First-principles data

Task: estimate the SevenNet-0 (machine-learned potential) result for BaPd2Ga (R-3m).
Answer: elastic constant C44 15.47 GPa, Poisson's ratio (Hill average) 0.348, longitudinal speed of sound in a polycrystal 3.398 km/s, transverse speed of sound in a polycrystal 1.641 km/s and elastic Debye temperature 189.8 K

Q: What does SevenNet-0 (machine-learned potential) give for ZnSiO3 (R3c)?
A: The elastic constant C44 is 103.5 GPa, the highest zone-centre vibration of the computed cell is 827.5 cm⁻¹, the Poisson's ratio (Hill average) is 0.268, the longitudinal speed of sound in a polycrystal is 8.307 km/s, the transverse speed of sound in a polycrystal is 4.678 km/s and the elastic Debye temperature is 753.0 K.

Task: estimate the MACE-MPA-0 (machine-learned potential) result for intermetallic Sc4Au2ZnAl (R-3m, no. 166).
Answer: elastic constant C44 31.79 GPa, highest zone-centre vibration of the computed cell 240.8 cm⁻¹, Poisson's ratio (Hill average) 0.302, longitudinal speed of sound in a polycrystal 4.225 km/s, transverse speed of sound in a polycrystal 2.248 km/s and elastic Debye temperature 277.8 K

Task: estimate the MACE-MPA-0 (machine-learned potential) result for alpha-Ta2C.
Answer: elastic constant C44 105.0 GPa, Poisson's ratio (Hill average) 0.308, longitudinal speed of sound in a polycrystal 5.597 km/s, transverse speed of sound in a polycrystal 2.948 km/s and elastic Debye temperature 408.9 K

Task: estimate the SevenNet-0+D3(BJ) (machine-learned potential) result for the zinc hafnium oxide ZnHfO3 (R3c, no. 161).
Answer: elastic constant C44 72.69 GPa, highest zone-centre vibration of the computed cell 742.2 cm⁻¹, Poisson's ratio (Hill average) 0.329, longitudinal speed of sound in a polycrystal 5.825 km/s, transverse speed of sound in a polycrystal 2.942 km/s and elastic Debye temperature 433.4 K

Q: What does MACE-MPA-0 (machine-learned potential) give for Ge1 Ni1 Pd1 Pt2 Si1 (P3m1, no. 156) ((1+1) SL)?
A: The elastic constant C44 is 56.48 GPa, the highest zone-centre vibration of the computed cell is 305.8 cm⁻¹, the Poisson's ratio (Hill average) is 0.367, the longitudinal speed of sound in a polycrystal is 4.160 km/s, the transverse speed of sound in a polycrystal is 1.909 km/s and the elastic Debye temperature is 260.7 K.

Task: estimate the PET-MAD-S 1.6 (machine-learned potential) result for the zirconium titanium silicide ZrTiSi (P4/nmm, no. 129) ((1+1) SL).
Answer: elastic constant C44 55.48 GPa, highest zone-centre vibration of the computed cell 370.0 cm⁻¹ and Poisson's ratio (Hill average) 0.314

Task: estimate the SevenNet-l3i5 (machine-learned potential) result for SrPbBr (R-3m).
Answer: elastic constant C44 13.84 GPa, highest zone-centre vibration of the computed cell 123.5 cm⁻¹, Poisson's ratio (Hill average) 0.407, longitudinal speed of sound in a polycrystal 2.396 km/s, transverse speed of sound in a polycrystal 0.947 km/s and elastic Debye temperature 97.36 K

Q: What does MACE-MPA-0 (machine-learned potential) give for intermetallic Hf4IrNi2Zn (R-3m, no. 166)?
A: The elastic constant C44 is 26.58 GPa, the highest zone-centre vibration of the computed cell is 165.0 cm⁻¹, the Poisson's ratio (Hill average) is 0.384, the longitudinal speed of sound in a polycrystal is 3.847 km/s, the transverse speed of sound in a polycrystal is 1.671 km/s and the elastic Debye temperature is 217.1 K.

Task: estimate the PET-OMat-S (machine-learned potential) result for MoCo2Ga (I4/mmm).
Answer: elastic constant C44 72.76 GPa, highest zone-centre vibration of the computed cell 255.5 cm⁻¹, Poisson's ratio (Hill average) 0.352, longitudinal speed of sound in a polycrystal 5.621 km/s, transverse speed of sound in a polycrystal 2.687 km/s and elastic Debye temperature 387.3 K

Q: What does PET-OMat-S (machine-learned potential) give for intermetallic V2Cu2AlIn (P4/nmm, no. 129) ((2+2) SL)?
A: The elastic constant C44 is 75.97 GPa, the Poisson's ratio (Hill average) is 0.295, the longitudinal speed of sound in a polycrystal is 5.413 km/s, the transverse speed of sound in a polycrystal is 2.919 km/s and the elastic Debye temperature is 396.7 K.

Q: What does PET-OMAD-S (machine-learned potential) give for SrO (P63/mmc)?
A: The elastic constant C44 is 35.96 GPa, the Poisson's ratio (Hill average) is 0.264, the longitudinal speed of sound in a polycrystal is 5.403 km/s, the transverse speed of sound in a polycrystal is 3.059 km/s and the elastic Debye temperature is 397.5 K.
In experiments on SrO (Fm-3m), the longitudinal speed of sound is 5.674 km/s (300 K, Hill average of single-crystal elastic constants). In experiments on SrO (cubic, Fm-3m), the Poisson's ratio is 0.21 (polycrystal, 293 K). In experiments on SrO (rock salt, Fm-3m), the transverse speed of sound is 3.423 km/s (single crystal, 298 K, Hill average from single-crystal constants, ultrasonic pulse) and the Debye temperature is 446 K (calorimetric, from very high temperature heat capacity).

Task: estimate the PET-MAD-S 1.6 (machine-learned potential) result for intermetallic RhAuCd2In2 (P4/mmm, no. 123) ((2+2) SL).
Answer: elastic constant C44 11.80 GPa, Poisson's ratio (Hill average) 0.424, longitudinal speed of sound in a polycrystal 3.147 km/s, transverse speed of sound in a polycrystal 1.145 km/s and elastic Debye temperature 137.2 K

Q: What does PET-OMat-S (machine-learned potential) give for YLuAg2Te4 (P-3m1) (1 + 1 superlattice)?
A: The elastic constant C44 is 11.71 GPa, the Poisson's ratio (Hill average) is 0.354, the longitudinal speed of sound in a polycrystal is 3.014 km/s, the transverse speed of sound in a polycrystal is 1.433 km/s and the elastic Debye temperature is 157.0 K.

Q: What does MACE-MPA-0+D3(BJ) (machine-learned potential) give for La1 N1 O1 Sr1 (R3m, no. 160)?
A: The elastic constant C44 is 52.39 GPa, the highest zone-centre vibration of the computed cell is 437.3 cm⁻¹, the Poisson's ratio (Hill average) is 0.249, the longitudinal speed of sound in a polycrystal is 5.434 km/s, the transverse speed of sound in a polycrystal is 3.142 km/s and the elastic Debye temperature is 397.6 K.

Q: What does rigid-ion Morse (force field) give for Ge1 O4 Zr1 (I4_1/amd, no. 141)?
A: The elastic constant C44 is 46.73 GPa, the Poisson's ratio (Hill average) is 0.358, the longitudinal speed of sound in a polycrystal is 7.878 km/s, the transverse speed of sound in a polycrystal is 3.706 km/s and the elastic Debye temperature is 545.3 K.

Task: estimate the PET-OMat-S (machine-learned potential) result for the uranium copper phosphide UCuP2 (P4/nmm, no. 129).
Answer: elastic constant C44 71.66 GPa, highest zone-centre vibration of the computed cell 349.1 cm⁻¹, Poisson's ratio (Hill average) 0.264, longitudinal speed of sound in a polycrystal 4.657 km/s, transverse speed of sound in a polycrystal 2.637 km/s and elastic Debye temperature 342.3 K

Task: estimate the PET-OMat-S (machine-learned potential) result for Mg4ZnHgAs4 (P3m1) (1 + 1 superlattice).
Answer: elastic constant C44 17.07 GPa, Poisson's ratio (Hill average) 0.339, longitudinal speed of sound in a polycrystal 3.936 km/s, transverse speed of sound in a polycrystal 1.942 km/s and elastic Debye temperature 233.6 K

Q: What does PET-OMat-S (machine-learned potential) give for CrCoSi (P63/mmc)?
A: The elastic constant C44 is 46.98 GPa, the highest zone-centre vibration of the computed cell is 383.4 cm⁻¹, the Poisson's ratio (Hill average) is 0.336, the longitudinal speed of sound in a polycrystal is 6.501 km/s, the transverse speed of sound in a polycrystal is 3.235 km/s and the elastic Debye temperature is 480.4 K.

Task: estimate the MACE-MPA-0 (machine-learned potential) result for the magnesium copper tin selenide MgCu2SnSe4 (P-42m, no. 111).
Answer: elastic constant C44 24.36 GPa, highest zone-centre vibration of the computed cell 277.9 cm⁻¹, Poisson's ratio (Hill average) 0.341, longitudinal speed of sound in a polycrystal 3.915 km/s, transverse speed of sound in a polycrystal 1.925 km/s and elastic Debye temperature 221.1 K

Q: What does PET-OMat-S (machine-learned potential) give for intermetallic TaFe2Pt (P4/mmm, no. 123)?
A: The elastic constant C44 is 142.2 GPa, the Poisson's ratio (Hill average) is 0.151, the longitudinal speed of sound in a polycrystal is 3.738 km/s, the transverse speed of sound in a polycrystal is 2.397 km/s and the elastic Debye temperature is 328.1 K.

Q: What does Stillinger-Weber (force field) give for Cd4S2SeTe (I-4)?
A: The elastic constant C44 is 36.29 GPa, the highest zone-centre vibration of the computed cell is 360.6 cm⁻¹, the Poisson's ratio (Hill average) is 0.254, the longitudinal speed of sound in a polycrystal is 4.221 km/s, the transverse speed of sound in a polycrystal is 2.422 km/s and the elastic Debye temperature is 264.9 K.

Q: What does SevenNet-l3i5 (machine-learned potential) give for intermetallic TiPtPdAu (I-4m2, no. 119)?
A: The elastic constant C44 is 65.95 GPa, the Poisson's ratio (Hill average) is 0.386, the longitudinal speed of sound in a polycrystal is 4.207 km/s, the transverse speed of sound in a polycrystal is 1.814 km/s and the elastic Debye temperature is 242.2 K.

Q: What does PET-OMAD-S (machine-learned potential) give for the aluminum antimonide AlSb (P6_3/mmc, no. 194)?
A: The elastic constant C44 is 15.83 GPa, the Poisson's ratio (Hill average) is 0.382, the longitudinal speed of sound in a polycrystal is 4.089 km/s, the transverse speed of sound in a polycrystal is 1.790 km/s and the elastic Debye temperature is 211.4 K.
Experimentally, AlSb (F-43m) has a longitudinal speed of sound of 4.91 km/s, a transverse speed of sound of 2.84 km/s and a Debye temperature of 292 K (referred to 0 K). Experimentally, AlSb (zincblende, F-43m) has a Poisson's ratio of 0.33.

Task: estimate the MACE-MPA-0 (machine-learned potential) result for MgPt2In (P4/mmm).
Answer: elastic constant C44 65.25 GPa, highest zone-centre vibration of the computed cell 247.8 cm⁻¹, Poisson's ratio (Hill average) 0.340, longitudinal speed of sound in a polycrystal 3.887 km/s, transverse speed of sound in a polycrystal 1.915 km/s and elastic Debye temperature 249.5 K

Task: estimate the PET-MAD-S 1.6 (machine-learned potential) result for intermetallic Cu2SnBi (P-6m2, no. 187).
Answer: elastic constant C44 35.81 GPa, highest zone-centre vibration of the computed cell 207.3 cm⁻¹, Poisson's ratio (Hill average) 0.323, longitudinal speed of sound in a polycrystal 3.625 km/s, transverse speed of sound in a polycrystal 1.855 km/s and elastic Debye temperature 227.9 K

Task: estimate the MACE-MPA-0 (machine-learned potential) result for the strontium magnesium indium oxide SrMg2InO (P4/mmm, no. 123).
Answer: elastic constant C44 38.10 GPa, highest zone-centre vibration of the computed cell 267.8 cm⁻¹ and Poisson's ratio (Hill average) 0.305

Task: estimate the SevenNet-0 (machine-learned potential) result for AlB2-type LuB2 (P6/mmm).
Answer: elastic constant C44 100.2 GPa, Poisson's ratio (Hill average) 0.230, longitudinal speed of sound in a polycrystal 5.621 km/s, transverse speed of sound in a polycrystal 3.330 km/s and elastic Debye temperature 489.4 K

Task: estimate the PET-MAD-S 1.6 (machine-learned potential) result for Sr2AlInBi4 (P4/mmm) (1 + 1 superlattice).
Answer: elastic constant C44 18.88 GPa, Poisson's ratio (Hill average) 0.363, longitudinal speed of sound in a polycrystal 2.613 km/s, transverse speed of sound in a polycrystal 1.213 km/s and elastic Debye temperature 130.4 K

Task: estimate the PET-OMat-S (machine-learned potential) result for the calcium rhodium silicide CaRhSi (P4/nmm, no. 129).
Answer: elastic constant C44 39.88 GPa, Poisson's ratio (Hill average) 0.218, longitudinal speed of sound in a polycrystal 5.003 km/s, transverse speed of sound in a polycrystal 3.006 km/s and elastic Debye temperature 364.3 K

Task: estimate the PET-OMat-S (machine-learned potential) result for the lanthanum tungsten nitride LaWN2 (P4/mmm, no. 123).
Answer: elastic constant C44 99.19 GPa, Poisson's ratio (Hill average) 0.213, longitudinal speed of sound in a polycrystal 5.722 km/s, transverse speed of sound in a polycrystal 3.454 km/s and elastic Debye temperature 466.4 K

Q: What does PET-OMat-S (machine-learned potential) give for intermetallic TiCu2 (P6/mmm, no. 191)?
A: The elastic constant C44 is 37.57 GPa, the highest zone-centre vibration of the computed cell is 236.0 cm⁻¹, the Poisson's ratio (Hill average) is 0.306, the longitudinal speed of sound in a polycrystal is 5.450 km/s, the transverse speed of sound in a polycrystal is 2.884 km/s and the elastic Debye temperature is 405.9 K.